DFT results

| Compound | System | Theory | Remark | Lowest principal static dielectric constant | Principal static dielectric constant ε2 (ε1 ≤ ε2 ≤ ε3) | Largest principal zero-frequency dielectric constant |
|---|---|---|---|---|---|---|
| coherent, periodic multilayer of rock-salt-type MgO and BeO with layers parallel to (110) | 4 and 2 cation planes in turn, stress-free, space group P21, pseudocubic axes a ≤ b, single domain at 0 K and fixed strain | LDA | not checked against measurements; r2SCAN+rVV10 misses the rise in permittivity seen in real (Be,Mg)O films | 7.12 | 11.9 | 14.0 |
| TiO2 in the anatase structure | (112) epilayer, biaxial strain +2%, SG C2/c, parent anatase axes, a ≤ b, single domain, T = 0 K, const. strain | LDA | the same calculation in r2SCAN+rVV10 missed its lab check | 28.0 | 55.0 | 61.1 |